First-principles data

r2SCAN meta-GGA run on Pt5As in #12 finished: average QTAIM atomic volume of Pt = 16.2 Å^3, average QTAIM atomic volume of As = 12.1 Å^3
r2SCAN+rVV10 run on Hf4BTe5 in #12 finished: average QTAIM atomic volume of Hf = 14.5 Å^3, average QTAIM atomic volume of B = 18.7 Å^3, average QTAIM atomic volume of Te = 34.3 Å^3
r2SCAN+rVV10 run on CaLa4As5 in #71 finished: average QTAIM atomic volume of Ca = 14.8 Å^3, average QTAIM atomic volume of La = 22.9 Å^3, average QTAIM atomic volume of As = 36.7 Å^3
r2SCAN meta-GGA run on ordered Ba0.75Ca0.25Mg in #123 finished: average QTAIM atomic volume of Ba = 36.4 Å^3, average QTAIM atomic volume of Ca = 19.4 Å^3, average QTAIM atomic volume of Mg = 46.2 Å^3
r2SCAN meta-GGA run on SrIrF6 in P-1 finished: average QTAIM atomic volume of Sr = 16.5 Å^3, average QTAIM atomic volume of Ir = 12.0 Å^3, average QTAIM atomic volume of F = 12.4 Å^3
r2SCAN meta-GGA run on TiVNi6 in #187 finished: average QTAIM atomic volume of Ti = 8.7 Å^3, average QTAIM atomic volume of V = 9.3 Å^3, average QTAIM atomic volume of Ni = 11.9 Å^3
r2SCAN meta-GGA run on ScMgCd2 in #225 finished: average QTAIM atomic volume of Sc = 13.2 Å^3, average QTAIM atomic volume of Mg = 6.8 Å^3, average QTAIM atomic volume of Cd = 31.8 Å^3
r2SCAN meta-GGA run on ScMgGe in #189 finished: average QTAIM atomic volume of Sc = 13.6 Å^3, average QTAIM atomic volume of Mg = 6.5 Å^3, average QTAIM atomic volume of Ge = 38.7 Å^3
r2SCAN meta-GGA run on Sc2MgAu4Zn in #166 finished: average QTAIM atomic volume of Sc = 10.4 Å^3, average QTAIM atomic volume of Mg = 5.7 Å^3, average QTAIM atomic volume of Au = 25.6 Å^3, average QTAIM atomic volume of Zn = 13.7 Å^3
r2SCAN meta-GGA run on Cs3KTc2O8 in #12 finished: average QTAIM atomic volume of Cs = 35.6 Å^3, average QTAIM atomic volume of K = 18.9 Å^3, average QTAIM atomic volume of Tc = 12.2 Å^3, average QTAIM atomic volume of O = 18.9 Å^3
r2SCAN meta-GGA run on Ca4MgRh in C2/c finished: average QTAIM atomic volume of Ca = 20.2 Å^3, average QTAIM atomic volume of Mg = 66.2 Å^3, average QTAIM atomic volume of Rh = 41.6 Å^3
r2SCAN+rVV10 run on Ba8Bi5At in I-4 finished: average QTAIM atomic volume of Ba = 31.6 Å^3, average QTAIM atomic volume of Bi = 58.8 Å^3, average QTAIM atomic volume of At = 55.5 Å^3
r2SCAN+rVV10 run on C15H13N3 in #2 finished: average QTAIM atomic volume of C = 10.4 Å^3, average QTAIM atomic volume of H = 6.4 Å^3, average QTAIM atomic volume of N = 14.1 Å^3
r2SCAN meta-GGA run on double perovskite LiSr2ReO6 in #87 finished: average QTAIM atomic volume of Li = 2.9 Å^3, average QTAIM atomic volume of Sr = 15.8 Å^3, average QTAIM atomic volume of Re = 8.3 Å^3, average QTAIM atomic volume of O = 13.1 Å^3
r2SCAN+rVV10 run on Sr6AgN in #12 finished: average QTAIM atomic volume of Sr = 38.4 Å^3, average QTAIM atomic volume of Ag = 61.0 Å^3, average QTAIM atomic volume of N = 23.3 Å^3
r2SCAN meta-GGA run on Mg2ZnS3 in #9 finished: average QTAIM atomic volume of Mg = 6.3 Å^3, average QTAIM atomic volume of Zn = 13.5 Å^3, average QTAIM atomic volume of S = 34.5 Å^3
r2SCAN meta-GGA run on Y2Co2Zn in #15 finished: average QTAIM atomic volume of Y = 16.4 Å^3, average QTAIM atomic volume of Co = 20.2 Å^3, average QTAIM atomic volume of Zn = 19.9 Å^3
r2SCAN+rVV10 run on ZrAtBr2 in #40 finished: average QTAIM atomic volume of Zr = 14.7 Å^3, average QTAIM atomic volume of At = 49.8 Å^3, average QTAIM atomic volume of Br = 36.5 Å^3
r2SCAN meta-GGA run on NaTl(SO4)2 in #12 finished: average QTAIM atomic volume of Na = 8.8 Å^3, average QTAIM atomic volume of Tl = 15.1 Å^3, average QTAIM atomic volume of S = 3.6 Å^3, average QTAIM atomic volume of O = 16.0 Å^3
r2SCAN+rVV10 run on Na2MgHfTe4 in #10 finished: average QTAIM atomic volume of Na = 10.0 Å^3, average QTAIM atomic volume of Mg = 6.7 Å^3, average QTAIM atomic volume of Hf = 15.2 Å^3, average QTAIM atomic volume of Te = 46.3 Å^3
r2SCAN meta-GGA run on MoCrAs3 in C2/m finished: average QTAIM atomic volume of Mo = 14.7 Å^3, average QTAIM atomic volume of Cr = 10.7 Å^3, average QTAIM atomic volume of As = 20.0 Å^3
r2SCAN meta-GGA run on Sc2IrPt in Fm-3m finished: average QTAIM atomic volume of Sc = 9.8 Å^3, average QTAIM atomic volume of Ir = 25.0 Å^3, average QTAIM atomic volume of Pt = 24.1 Å^3
r2SCAN meta-GGA run on Mg2Pd5Au2 in #12 finished: average QTAIM atomic volume of Mg = 5.5 Å^3, average QTAIM atomic volume of Pd = 17.6 Å^3, average QTAIM atomic volume of Au = 21.5 Å^3
r2SCAN meta-GGA run on NaSc(CN2)2 in #60 finished: average QTAIM atomic volume of Na = 8.6 Å^3, average QTAIM atomic volume of Sc = 8.9 Å^3, average QTAIM atomic volume of C = 6.7 Å^3, average QTAIM atomic volume of N = 17.6 Å^3
r2SCAN+rVV10 run on RbAmGeS4 in P21 finished: average QTAIM atomic volume of Rb = 28.4 Å^3, average QTAIM atomic volume of Am = 20.2 Å^3, average QTAIM atomic volume of Ge = 12.1 Å^3, average QTAIM atomic volume of S = 31.3 Å^3
r2SCAN+rVV10 run on Ag6IrCl12 in #148 finished: average QTAIM atomic volume of Ag = 18.6 Å^3, average QTAIM atomic volume of Ir = 14.2 Å^3, average QTAIM atomic volume of Cl = 25.0 Å^3
r2SCAN+rVV10 run on Ir2Te2BrCl in #25 finished: average QTAIM atomic volume of Ir = 19.2 Å^3, average QTAIM atomic volume of Te = 24.9 Å^3, average QTAIM atomic volume of Br = 31.2 Å^3, average QTAIM atomic volume of Cl = 27.1 Å^3
r2SCAN meta-GGA run on Sc2Ge5 in #59 finished: average QTAIM atomic volume of Sc = 11.3 Å^3, average QTAIM atomic volume of Ge = 21.3 Å^3
r2SCAN+rVV10 run on Sr2NiRh in #160 finished: average QTAIM atomic volume of Sr = 34.7 Å^3, average QTAIM atomic volume of Ni = 21.2 Å^3, average QTAIM atomic volume of Rh = 29.8 Å^3
r2SCAN meta-GGA run on RhCu5 in #12 finished: average QTAIM atomic volume of Rh = 15.5 Å^3, average QTAIM atomic volume of Cu = 11.2 Å^3
r2SCAN meta-GGA run on Zr4FeSi in #124 finished: average QTAIM atomic volume of Zr = 18.5 Å^3, average QTAIM atomic volume of Fe = 20.0 Å^3, average QTAIM atomic volume of Si = 21.8 Å^3
r2SCAN+rVV10 run on Ba3NpS6 in R-3c finished: average QTAIM atomic volume of Ba = 27.1 Å^3, average QTAIM atomic volume of Np = 16.9 Å^3, average QTAIM atomic volume of S = 33.0 Å^3